elementary step CH<sub>3</sub>NC* + O* → CH<sub>2</sub>NC* + OH* on Mo(111); rev-vdW-DF2; C-H separation at the saddle point for the dissociating bond: 1.41 Å; H-O separation at the saddle point for the nascent bond: 1.24 Å; imaginary frequency of the transition state (magnitude, rigid slab): 1389 cm-1; transition-state net Bader charge of the adsorbate: -2.28 e; zero-point energy correction to the forward activation energy: -0.14 eV
cyclo[CCHCHCHCHCH](ads) + O(ads) → cyclo[CCCHCHCHCH](ads) + OH(ads) on Ru(0001); rev-vdW-DF2; C-H separation at the saddle point for the dissociating bond: 2.11 Å; H-O separation at the saddle point for the nascent bond: 0.99 Å; imaginary frequency of the transition state (magnitude, rigid slab): 57 cm-1; transition-state net Bader charge of the adsorbate: -1.19 e; zero-point energy correction to the forward activation energy: -0.05 eV